Calculated properties

According to LDA, the (010) surface of CsO3 [P21/c] (9.0 Å film) (remark: doubtful: the cell's symmetry or starting geometry may have kept it from a lower structure) has a computed bandgap of 0.0 eV.
According to r2SCAN, the orthorhombic MgLaNO (100) surface [Pca21] (d_slab = 14.2 Å) has a computed bandgap of 1.8 eV.
According to HSE06, the tetragonal VW2 (001) surface [I4/mmm] (d_slab = 13.9 Å) has a computed bandgap of 0.0 eV.
According to HSE06, rhombohedral Sc2ZrN2 [R-3m] has a computed bandgap of 0.0 eV.